| Compound | System | Theory | Remark | Segregation energy ΔE_seg from a bulk Al substitutional site (negative if bound) [eV] |
|---|---|---|---|---|
| Hg at the fcc Al Σ7 (321)[-111] symmetric tilt GB | substitutional at the most compressed Al site, one solute per 1.19 nm² | DFT-r2SCAN | this method missed its lab check | 0.01 |